First-principles data

When cubic Cu3InC (space group No. 221) is calculated with r²SCAN, the V/N is 12.8 Å³ per atom.
We ran PBEsol on CuInGeS4 (space group I-4) and found that its V/N is 21.7 Å³ per atom.
We ran PET-MAD-S 1.6 (machine-learned potential) on monoclinic SnGeSi6 (space group No. 6) and found that its V/N is 22.1 Å³ per atom.
When stannite Cu2ZnGeSe4 (space group I-42m) (-2.4% uniaxial strain along [100]) is calculated with LDA, the energy difference ΔE with respect to the unstrained lattice is 1.959 meV per atom and the σ (uniaxial, tension positive) is -1.224 GPa.
We ran B1WC on trigonal Al3PAs2 (space group No. 156) and found that its theoretical direct band gap is 2.664 eV.
We ran PBEsol on monoclinic LaAgSe2 (space group No. 10) and found that its conduction-band effective mass is 0.51 m₀.
We ran PBEsol on tetragonal YNi2Ge2 (space group No. 139) and found that its ρab (phonon-limited, 300 K) is 29.59 μΩ cm, its phonon-limited resistivity along the c axis at 300 K is 15.30 μΩ cm, its λep is 0.437 and its mean free path le of conduction electrons at 300 K is 5.762 nm.
When Sb4AlNAs4 (space group I-4) is calculated with PBEsol, the V/N is 23.6 Å³ per atom.
When trigonal ZrWS2Te2 (space group No. 156) is calculated with rVV10, the lowest optical phonon frequency at Γ (imaginary shown as negative) is 20.32 cm-1.
We ran rSCAN on monoclinic Ti2Mo2N3 (space group No. 12) (remark: doubtful: it includes the strain energy of another functional's geometry) and found that its E_form is -1.18 eV/atom.
We ran SevenNet-l3i5 (machine-learned potential) on tetragonal Hg2GeTe4 (space group No. 82) and found that its lowest optical phonon frequency at Γ (imaginary shown as negative) is 34.33 cm-1.
We ran LDA on orthorhombic HgZn2SeTe2 (space group No. 44) (remark: doubtful: it includes the strain energy of another functional's geometry) and found that its E_form is -0.33 eV/atom.
We ran PBEsol on PbGe3 (space group Cmcm) and found that its theoretical Eg is 0.00 eV.
When orthorhombic Rb2TaCl3F (space group No. 71) is calculated with MACE-MPA-0 (machine-learned potential) (remark: doubtful: it relaxed to a cell whose proportions differ from the given one's by over 8%), the V/N is 27.0 Å³ per atom.
We ran PBEsol on cubic MgHfIrZn (space group No. 216) and found that its lowest optical phonon frequency at Γ (imaginary shown as negative) is 102.9 cm-1, its λep is 0.504 and its mean free path le of conduction electrons at 300 K is 4.031 nm.
We ran HSE06 on geikielite (MgTiO3) (space group R-3) (-3% uniaxial strain along [0001]) and found that its theoretical Eg is 5.20 eV. In the lab, unstrained MgTiO3 (geikielite, R-3) shows a band gap of 3.7 eV.